r2SCAN on HSE06 geometries predicts that Au on Si's site next to interstitial Mn in diamond cubic Si (Fd-3m) (charge +1, spin 3/2, about C3v symmetry, nucleus: Mn with 9 Si at 2.51 to 2.77 Å and 1 Au at 2.57 Å, part of the defect and with the most spin) (remark: transition-metal guests' couplings missed their lab check; may be spin-contaminated; sensitive to the k-mesh; the orbital term is left out, and may be large) has an isotropic part of the manganese-55 hyperfine interaction of 7.78 MHz and a ⁵⁵Mn anisotropic hyperfine coupling b (A∥ = a + 2b) of -4.60 MHz.